First-principles data

Q: What does r2SCAN give for CoTe2 (space group Pa-3)?
A: The density of states within about 0.4 eV of the Fermi energy is 0.694 states/eV per atom.

Q: What does PBEsol give for a (001) slab of monoclinic ZrO2 (10.4 Å thin film)?
A: The average nearest-neighbor distance ⟨dNN⟩ is 2.019 angstrom, the film thickness t from the outermost nuclear positions is 9.969 angstrom and the shortest interatomic distance is 1.966 angstrom.

Q: What does vdW-DF-C09 give for Pd3Ca2Ge (space group R-3m)?
A: The density of states within about 0.4 eV of the Fermi energy is 0.351 states/eV per atom.

Task: estimate the LDA result for a (100) slab of ordered Ge0.5Si0.5O2 (space group Pmn21) (5.6 Å thin film).
Answer: electron affinity χ 5.76 eV

Task: estimate the PET-MAD-S 1.6 (machine-learned potential) result for a neutral boron monovacancy in LaB6 (space group Pm-3m) (28-atom supercell, La-rich conditions).
Answer: defect formation energy 2.43 eV

Q: What does PBEsol give for a (11-20) slab of Al2Ga2InAs5 (space group R3m) (4.1 Å thin film)?
A: The electron affinity χ is 3.70 eV.

Q: What does r2SCAN give for a neutral bismuth-on-cobalt antisite in half-Heusler BiCoZr (supercell size: 24 atoms, reference: pure elements)?
A: The defect formation energy is 7.27 eV.

Q: What does PBE give for Fe7NbTa5 (space group R3m)?
A: The density of states within about 0.4 eV of the Fermi energy is 1.007 states/eV per atom, the spin polarisation near the Fermi level is -8.32 % and the largest on-site spin moment is 1.446 Bohr magnetons.

Q: What does RPBE give for Ti substituting for Ga (site 1 of 5) in Ga5AlAs6 (space group P3m1) (1 in 15) (remark: doubtful: it includes the strain energy of another functional's geometry)?
A: The energy of substitution is 0.43 eV.

Q: What does r2SCAN give for Pb3CdSn2Te4Se2 (space group Cmmm) (remark: doubtful: it includes the strain energy of another functional's geometry)?
A: The mixing energy relative to Pb3CdSn2Te6 and Pb3CdSn2Se6 in the Cmmm structure is 31.07 meV atom⁻¹.

Q: What does r2SCAN give for CoCu2 (space group C2/m)?
A: The density of states within about 0.2 eV of the Fermi energy is 0.560 states/eV per atom, the spin polarisation near the Fermi level is -49.63 % and the largest on-site spin moment is 1.863 Bohr magnetons.

Q: What does PBE give for NiFe2 (space group I4/mmm)?
A: The lattice parameter a is 2.489 angstrom and the unit cell dimension c is 11.09 angstrom.

Q: What does MACE-MPA-0 (machine-learned potential) give for the (10-10) surface of Ta5NbN6 (space group P-62m) (9.0 Å film)?
A: The specific surface energy is 2.38 J m-2.

Task: estimate the PBEsol result for a neutral silicon self-interstitial in Li15Si4 (space group I-43d) (calculated in a cell of 38 atoms).
Answer: greatest distance moved by any host atom 2.501 angstrom

Q: What does PBEsol give for Bi substituting for Se in wurtzite ZnSe (space group P63mc) (under +0.75% of biaxial strain in the (0001) plane, 1 in 18)?
A: The lattice parameter a is 4.009 angstrom, the unit cell dimension c is 6.598 angstrom, the doped-site bond distance d_avg, averaged over the 4 nearest neighbours is 2.630 angstrom and the atomic volume change ΔΩ/Ω0 is 1.347 %.

Task: estimate the r2SCAN result for a thin film exposing the (001) face of NiY (roughly 11 angstroms thick).
Answer: WF 3.10 eV

Task: estimate the PBEsol result for a (010) slab of ordered Hf0.5Zr0.5H2 (space group C2/m) (3.5 Å thin film).
Answer: calculated electronic band gap 0.00 eV

Q: What does optB88-vdW give for a free-standing 2D crystal of Mo3Se4 (space group R-3m) (thickness of 2 layers)?
A: The WF is 5.04 eV.

Task: estimate the PBE result for a (0001) slab of corundum-type Rh2O3 (9.3 Å thin film).
Answer: electron affinity χ 4.52 eV

Q: What does r2SCAN give for CrGe2Se3 (space group Immm)?
A: The formation energy is -0.30 eV/atom.

Task: estimate the optB88-vdW result for a (11-20) slab of 3R-InAgO2 (6.6 Å thin film) (remark: doubtful: it includes the strain energy of another functional's geometry).
Answer: specific surface energy 1.11 J m-2

Task: estimate the PBEsol result for aluminum substituting for platinum in NiPdPtFe (space group Pmmm) (25% Al doping).
Answer: density of states within about 0.4 eV of the Fermi energy 0.961 states/eV per atom, spin polarisation near the Fermi level -60.21 %, net spin magnetic moment per cell 16.55 Bohr magnetons and largest on-site spin moment 2.989 Bohr magnetons

Q: What does PBE give for ordered W0.5Mo0.5N (space group I4mm)?
A: The volume is 12.1 Å^3/atom.

Q: What does r2SCAN+D3(BJ)-ATM give for a neutral zinc monovacancy (site 3 of 3) in Zn3TeO6 (space group R3) (supercell size: 40 atoms, reference: pure elements)?
A: The defect formation energy is 6.18 eV.